r²SCAN run on Th2SnH4 (space group I4/mcm) finished: ΔH_f = -0.6 eV per atom
r2SCAN+rVV10 run on Cd3AsI3 (space group Pmm2) finished: ΔH_f = -0.5 eV per atom
HSE06+D3 run on YAgTe2 (space group P-421m) finished: ΔH_f = -1.1 eV per atom
r2SCAN+rVV10 run on Cs4Ti4Ge3O16 (space group R3m) finished: ΔH_f = -2.6 eV per atom
r²SCAN run on BaCu2GeS4 (space group I-42m, No. 121) finished: ΔH_f = -0.9 eV per atom
r²SCAN run on Ru2CdTe (space group Fm-3m, No. 225) finished: ΔH_f = 0.3 eV per atom
r2SCAN+rVV10 run on ThNF (space group P-3m1) finished: ΔH_f = -3.1 eV per atom
HSE run on CuAlSbI (space group Pmm2, No. 25) finished: ΔH_f = -0.1 eV per atom
r²SCAN run on YAg3Zn2 (space group P6/mmm, No. 191) finished: ΔH_f = -0.2 eV per atom
r²SCAN run on Pb2CuIn3Se7 (space group Cm, No. 8) finished: ΔH_f = -0.6 eV per atom
r²SCAN run on Lu5YNiCu3 (space group P4mm) finished: ΔH_f = -0.2 eV per atom
r²SCAN run on CeCu2P2 (space group P-3m1, No. 164) finished: ΔH_f = -0.9 eV per atom
r2SCAN+rVV10 run on CaHgOCl2 (space group C2/m, No. 12) finished: ΔH_f = -1.9 eV per atom
r²SCAN run on TiSn2O4 (space group P4_2/mbc, No. 135) finished: ΔH_f = -2.2 eV per atom
GGA-PBEsol run on Li2Cd2In (space group R3m, No. 160) finished: ΔH_f = -0.2 eV per atom
r²SCAN run on Li4PdHg2Cd (space group I4/mmm, No. 139) finished: ΔH_f = -0.4 eV per atom
r²SCAN run on Li2BeCl4 (space group I-42m, No. 121) finished: ΔH_f = -1.9 eV per atom; vs measured: Li2BeCl4 (phase not stated): formation enthalpy = -1320 kJ/mol (298 K)
r²SCAN run on CsIn4As2 (space group I4/mmm, No. 139) finished: ΔH_f = -0.3 eV per atom
r²SCAN run on LiThCuAs2 (space group P3m1, No. 156) finished: ΔH_f = -1.0 eV per atom
r2SCAN+rVV10 run on KAu(SH)2 (space group C2, No. 5) finished: ΔH_f = -0.5 eV per atom
r²SCAN run on LaScZr (space group R3m) finished: ΔH_f = 0.1 eV per atom
r²SCAN run on KCO (space group I4/mmm, No. 139) finished: ΔH_f = -0.9 eV per atom
r2SCAN+D4 run on BiThO3(IO3) (space group Pca2_1, No. 29) finished: ΔH_f = -2.0 eV per atom
r2SCAN+rVV10 run on Hf2S (space group P63/mmc) finished: ΔH_f = -1.2 eV per atom